Computed values

Compound, System, Theory, Remark, Result
"Be-substituted 4H-SiC (P63mc, 2.78% of C atoms replaced, dopant density 1.3×10²¹ cm⁻³)", "ordered neutral k-site dopants, 4 Si neighbors, undoped-host lattice (r2SCAN), site sym. 3m, w/o SOC", HSE06 on r²SCAN geometries, "not checked against measurements; another form is close in energy, and other methods may prefer it; the valence band edge is ill-defined", calculated mean energy of the second-lowest minority-spin impurity band in the gap (above the valence band edge) 1.62 eV; calculated bottom of the second-lowest minority-spin impurity band in the gap (above the valence band edge) 1.41 eV; calculated top of the second-lowest minority-spin impurity band in the gap (above the valence band edge) 2.26 eV; filling of the second-lowest minority-spin impurity band in the gap 13 %; share on Be of the second-lowest minority-spin impurity band in the gap 27 %; share on Be's neighbors of the second-lowest minority-spin impurity band in the gap 32 %
"c-BN:Cd (F-43m) with Cd_B on 1.56% of B sites, 1.3×10²¹ cm⁻³", "periodic dopants in the neutral charge state, lattice vectors of the r2SCAN-relaxed undoped host, spin-orbit effects omitted", TASK on r²SCAN geometries, not checked against measurements; the valence band edge is ill-defined, calculated mean energy of the second-lowest minority-spin impurity band in the gap (above the valence band edge) 0.74 eV; calculated bottom of the second-lowest minority-spin impurity band in the gap (above the valence band edge) 0.63 eV; calculated top of the second-lowest minority-spin impurity band in the gap (above the valence band edge) 0.84 eV; filling of the second-lowest minority-spin impurity band in the gap 51 %; share on Cd of the second-lowest minority-spin impurity band in the gap 20 %; share on Cd's neighbors of the second-lowest minority-spin impurity band in the gap 42 %
"V-substituted 4H-SiC (P63mc, 2.78% of C atoms replaced, dopant density 1.3×10²¹ cm⁻³)", "neutral dopants in a periodic cell, on a hexagonal site adjacent to 4 Si, pure-host r2SCAN lattice, site symmetry m, spin-orbit coupling excluded", TASK on r²SCAN geometries, "not checked against measurements; another form is close in energy, and other methods may prefer it", calculated mean energy of the second-lowest minority-spin impurity band in the gap (above the valence band edge) 1.04 eV; calculated bottom of the second-lowest minority-spin impurity band in the gap (above the valence band edge) 0.83 eV; calculated top of the second-lowest minority-spin impurity band in the gap (above the valence band edge) 1.32 eV; filling of the second-lowest minority-spin impurity band in the gap 100 %; share on V of the second-lowest minority-spin impurity band in the gap 45 %; share on V's neighbors of the second-lowest minority-spin impurity band in the gap 23 %
bulk GaN (P63mc) in which mercury occupies 6.25% of the gallium positions (impurity density 2.7×10²¹ cm⁻³), "periodic dopants in the neutral charge state, lattice vectors of the r2SCAN-relaxed undoped host, spin-orbit effects omitted", r2SCAN, not checked against measurements; the valence band edge is ill-defined, calculated mean energy of the second-lowest minority-spin impurity band in the gap (above the valence band edge) 0.60 eV; calculated bottom of the second-lowest minority-spin impurity band in the gap (above the valence band edge) 0.22 eV; calculated top of the second-lowest minority-spin impurity band in the gap (above the valence band edge) 0.85 eV; filling of the second-lowest minority-spin impurity band in the gap 15 %; share on Hg of the second-lowest minority-spin impurity band in the gap 20 %; share on Hg's neighbors of the second-lowest minority-spin impurity band in the gap 63 %
"c-BN:Cd (F-43m) with Cd_B on 6.25% of B sites, 5.3×10²¹ cm⁻³", "periodic dopants in the neutral charge state, lattice vectors of the r2SCAN-relaxed undoped host, spin-orbit effects omitted", LAK on r²SCAN geometries, not checked against measurements; its carriers are neither clearly free nor bound; the valence band edge is ill-defined, calculated mean energy of the second-lowest minority-spin impurity band in the gap (above the valence band edge) 0.71 eV; calculated bottom of the second-lowest minority-spin impurity band in the gap (above the valence band edge) 0.55 eV; calculated top of the second-lowest minority-spin impurity band in the gap (above the valence band edge) 1.03 eV; filling of the second-lowest minority-spin impurity band in the gap 52 %; share on Cd of the second-lowest minority-spin impurity band in the gap 21 %; share on Cd's neighbors of the second-lowest minority-spin impurity band in the gap 45 %